Calculated properties

| formula | symmetry | method | average partial charge on potassium by Bader partitioning [e] | average partial charge on silver by Bader partitioning [e] | average partial charge on chlorine by Bader partitioning [e] |
|---|---|---|---|---|---|
| tetragonal K$_3$Ag$_2$Cl$_6$ | I4/mmm | r²SCAN+rVV10 | 0.88 | 0.71 | -0.68 |